Task: estimate the r2SCAN+rVV10 result for Bi3Se2Br (Cmmm, #65).
Answer: crystal density 8.22 g/cm³, formation energy with respect to competing phases 251 meV/atom, atomization energy per atom 2.61 eV atom⁻¹ and electronic density of states at the Fermi level N(EF) 0.38 per eV per atom

Q: What does the study of a defect (r2SCAN+rVV10, against HSE06's band edges) give for the P(Te) defect in ordered Cd0.2Zn0.8Te (P3m1, #156)?
A: The E_f(defect) at EF = (EV + EC)/2 for the most favorable chemical potentials is 0.12 eV.

Task: estimate the GGA-PBEsol result for Mg5Ag3 (I4/mcm).
Answer: bulk modulus 60 GPa

Q: What does r²SCAN give for the CuPt-ordered In0.5Ga0.5P(11-20) surface (R3m, #160)?
A: The E_surf is 0.71 J m-2.

Q: What does r²SCAN give for the Ag(i) defect in Zr2AlC MAX phase (P63/mmc, #194)?
A: The binding energy of a single interstitial Ag atom is 0.54 eV, the volume change on inserting one Ag atom is 9.1 Å³ and the ΔM_tot of the cell on adding one Ag atom is 0.00 μ_B.

Q: What does r²SCAN give for ordered K0.5Na0.5BiTi2O6 (R3, #146)?
A: The formation enthalpy is -2.65 eV atom⁻¹.

Task: estimate the HSEsol result for Ga7Re(BF4)8 (P1, #1) (remark: the magnetic order is undecided).
Answer: max. atomic moment 3.12 μ_B and saturation magnetic polarisation Js 0.09 T

Q: What does HSE06+MBD-FI (on r2SCAN+rVV10's structures) give for β-FeSe (P4/nmm, #129) (scheme: MBD-FI, parts: layers)?
A: The E_exf (HSE06+MBD-FI) is 17.14 meV/Å^2.

Task: estimate the the study of doping limits (r2SCAN+rVV10, against HSE06's band edges) result for Ca3Al3N5 (P-1, #2).
Answer: n-type dopability limit below the conduction-band minimum (CBM) 0.14 eV

Q: What does HSE give for TlFeF6 (R-3, #148)?
A: The V/N is 15.3 Å³/atom.

Task: estimate the r2SCAN+rVV10 result for Ba3Au3Zn (Cmcm, #63).
Answer: bulk modulus 39 GPa

Task: estimate the r²SCAN result for a neutral O vacancy in TaNbO4 (C2/m).
Answer: vacancy-induced change in total magnetic moment 0.00 μ_B

Task: estimate the r²SCAN result for ordered Ba1.875Ca0.125Cu2O3 (Cm, #8).
Answer: G-modulus 18 GPa and modulus of elasticity 48 GPa

Task: estimate the r²SCAN result for K3SbS3 (P213, #198).
Answer: magnetic moment per atom 0.00 μ_B/atom

Q: What does r2SCAN+U give for the (110) surface of Sr3V5O12 (Ia-3d) (remark: with the H2O and NH3 split)?
A: The cation-site adsorption energy of H2O relative to that of NH3 is -0.94 eV.

Task: estimate the r2SCAN+rVV10 result for the Mg3TeO6(11-20) surface (R-3, #148) (remark: about 0.6 eV more on a face of like energy).
Answer: electron affinity at the semilocal level 2.03 eV and ionization potential (semilocal DFT) 6.11 eV

Task: estimate the r2SCAN+U result for ZnNi2O4 (I41/a, #88).
Answer: bulk modulus 190 GPa

Q: What does r²SCAN give for the V5Si3(103) surface (I4/mcm, #140)?
A: The E_surf is 2.77 J m-2.

Task: estimate the r2SCAN+rVV10 result for the Bi24PdTe23Se24(10-1) surface (P1, #1).
Answer: E_surf 0.36 J m-2

Q: What does G0W0 with spin-orbit coupling give for Cs5P2I (I4/mcm)?
A: The theoretical bandgap energy is 1.06 eV.

Task: estimate the GGA-PBEsol result for Ca3Al2As4 (C2/c, #15).
Answer: bulk modulus 53 GPa

Task: estimate the r²SCAN result for Ba2Zr2O5 (P4/mmm, #123).
Answer: crystal density 6.07 g/cm³, formation energy with respect to competing phases 95 meV/atom, atomization energy per atom 6.53 eV atom⁻¹ and electronic density of states at the Fermi level N(EF) 0.06 per eV per atom

Q: What does the study of adsorption in HSE06+D4 (starting from r2SCAN's structures) give for the (100) surface of Y3ZrN4 (Pm-3m)?
A: The HSE06+D4 adsorption energy of oxygen is -0.82 eV.

Q: What does the study of a defect (r2SCAN, against HSE06's band edges) give for the Al(i) defect in n = 3 Ruddlesden–Popper Sr4Ti3O10?
A: The E_f(defect) at EF = (EV + EC)/2 for the most favorable chemical potentials is -2.34 eV and the interstitial formation energy at mid-gap (elemental reference) is -2.89 eV.

Task: estimate the r²SCAN result for the Zr2NbB6(11-26) surface (P6/mmm, #191).
Answer: E_surf 2.69 J m-2

Q: What does r²SCAN give for the half-Heusler MgCuSb(110) surface?
A: The H adsorption energy (r2SCAN) is -0.412 eV.

Q: What does r²SCAN give for Gd12Al20O47S (P1, #1)?
A: The V/N is 11.3 Å³/atom.

Task: estimate the r2SCANh result for Ag16Cu8AsP7S32 (I-4, #82).
Answer: theoretical Eg (with SOC) 1.97 eV, crystal density 4.59 g/cm³ and formation energy with respect to competing phases 9 meV/atom

Q: What does r²SCAN give for Ti6AuGa (Pm-3, #200)?
A: The formation enthalpy is -0.37 eV atom⁻¹.

Q: What does r2SCANh give for Ag3BiSe4 (C2/m, #12)?
A: The formation enthalpy is -0.18 eV atom⁻¹.

Task: estimate the HSEsol result for ordered AlSb0.5As0.5 (P-4m2, #115).
Answer: theoretical direct gap Eg^dir 1.28 eV, theoretical Eg (with SOC) 1.09 eV and crystal density 4.08 g/cm³

Q: What does r2SCAN+rVV10 give for the PtSbTe(210) surface (P213, #198)?
A: The work function Φ is 4.67 eV.